Computed values

crystal & space group & case & theory & remark & result \\
\hline
hydroxyl-terminated alpha-Al₂O₃(0001) with 5.1 terminal and 5.1 bridging OH groups per square nanometer & - & C atom (bonded to H and 2 C; one of 5 alike) of intact adsorbed aniline, surface coverage 0.73 nm⁻² & HSE06 ΔSCF on r2SCAN+rVV10 geometries & not checked against measurements; at best metastable, as a reacted form is lower; a bond of the surface opens & carbon 1s core-level binding-energy shift relative to C bonded to H and 2 C in gaseous aniline, a mean over 5 such atoms 1.36 eV \\
monoclinic HfO2 & P21/c & W on Hf's site next to a vacancy of O, on the O site with 4 Hf neighbours at a mean 2.20 Å, net spin 2 μB at charge 0 and 3 μB at charge -1, in a metastable form at charge -1 & HSE06 + one-dimensional multiphonon theory & from an extrapolated curve; such values missed their lab check badly, and real capture can be far faster & electron capture cross section by direct multiphonon emission at room temperature for the defect in charge state 0 7.5e-15 cm²; electron capture cross section by direct multiphonon emission at 150 K for the defect in charge state 0 1e-14 cm²; electron capture cross section by direct multiphonon emission at 450 K for the defect in charge state 0 6.2e-15 cm²; nonradiative electron capture coefficient at room temperature, direct multiphonon emission, for a center initially in charge state 0 7e-08 cm³/s; E_a of the electron capture cross section around 300 K, defect initially in charge state 0 -0.01 eV \\
the gas-phase dissociative electron attachment e⁻ + YCl3(PMe3) → YCl2(PMe3) + Cl⁻ & - & - & ωB97M-V//ωB97X-D3(BJ) & not checked against measurements & thermochemical threshold at 0 K 2.25 eV \\
nitrogen incorporated in place of oxygen in an amorphous Ga-Zn-O network (Ga-to-Zn ratio of 2 to 1) & - & avg. of 7 sites, 2 Ga + 1 Zn around the substituted O position & HSE06 & a learned potential made the glass; not checked against measurements, and a related check on crystals missed; a single hole may be bound too weakly & (0/+1) thermodynamic transition level below the conduction band edge 1.53 eV; (−1/0) thermodynamic transition level below the conduction band edge 1.15 eV; (0/+1) thermodynamic transition level above the valence band edge 1.61 eV; (−1/0) thermodynamic transition level above the valence band edge 1.99 eV \\
amorphous In-Ga-O with In:Ga = 2:1 & - & O atom (bonded to 2 In and 2 Ga; 3.94 Å from the defect) at interstitial H (charge +1; as a hydroxyl; nearest metals In at 2.3 Å, Ga at 2.4 Å, Ga at 2.7 Å, In at 3.0 Å and In at 3.2 Å) & r2SCAN & not checked against measurements; a learned potential made the glass; without the cell's charged background, about 0.2 eV higher per unit of positive charge; with the core hole its sign may differ & ΔE_B(O 1s, initial state) with respect to the pristine-film O average -0.01 eV; initial-state contribution to the O 1s binding energy shift, referenced to the same atom with no defect present -0.02 eV \\
reaction Rh(EtCp)(cod)* → Rh(cyclo[CH2CH2CHCHCH2CHCHCH])(EtCp)* + H* on Rh(111) precovered with 10.2 H per nm² & - & 1.57 nm² cell, cod: 1,5-cyclooctadiene & optB88-vdW//rev-vdW-DF2 & the same calculation in rev-vdW-DF2 missed its lab check on clean surfaces' barriers; any barrier to entering the layer is left out & saddle-point energy with respect to the gaseous reactant -0.91 eV \\
amorphous indium gallium zinc oxide with an atomic ratio of In:Ga:Zn = 5:1:6 & - & O atom (bonded to 2 In and 2 Zn; 3.09 Å from the defect) at an O vacancy (charge +2; the missing O was bonded to 4 Zn; nearest metals Zn at 2.5 Å, Zn at 2.6 Å, Zn at 2.6 Å, Zn at 2.9 Å and Zn at 3.0 Å) & HSE06 on r2SCAN geometries & such values missed their lab check; a learned potential made the glass & nuclear quadrupole coupling constant C_Q of ¹⁷O 4.69 MHz \\
C on Ga's site with added H near the interface of Al2O3 on cation-terminated In0.5Ga0.5As(001) & - & 2.9 Å into the In0.5Ga0.5As from interface 1, the upper cation-terminated (001) face of In0.5Ga0.5As against Al2O3 & r2SCAN & one site in one model; includes a wider rearrangement of the stack; the defect moves or rebonds away from this site; not checked against measurements & E_B for H relative to H_i 7.3 Å into In₀.₅Ga₀.₅As (E_F at In₀.₅Ga₀.₅As VBM, E_B > 0 bound) 1.84 eV; binding energy (bound if positive) versus interstitial H at a depth of 7.3 Å in In₀.₅Ga₀.₅As, Fermi energy at mid-gap of In₀.₅Ga₀.₅As 2.03 eV; dissociation energy to interstitial H 7.3 Å inside the In₀.₅Ga₀.₅As, Fermi level at the bottom of the In₀.₅Ga₀.₅As conduction band 2.22 eV \\